Simulation summary

| Formula | Symmetry | Functional | Formation energy per atom [eV per atom] |
|---|---|---|---|
| RbMg2Zn2As3 | P-4m2 | AM05 | -0.43 |